DFT results

Q: What does LDA give for orthorhombic strontium dioxide (Immm) (on the lattice of CaO2)?
A: The calculated bandgap energy is 2.05 eV.

Q: What does PBEsol give for rhombohedral HgCdSTe (R3m)?
A: The Voigt–Reuss–Hill shear modulus is 13.96 GPa, the VRH-averaged elastic modulus E is 38.15 GPa, the elastic stiffness constant C11 is 69.63 GPa, the elastic stiffness constant C12 is 36.19 GPa, the elastic stiffness constant C13 is 33.90 GPa and the elastic stiffness constant C33 is 81.17 GPa.

Task: estimate the r2SCAN+rVV10 result for trigonal Ge₂Y₂S₅ (P-3m1) (on the lattice of Ge2Bi2S5) (remark: without LO-TO splitting).
Answer: ω_max(Γ) 313 cm-1

Q: What does optPBE-vdW give for CaNbSbO6 (Cm)?
A: The volume is 14.2 Å3/atom.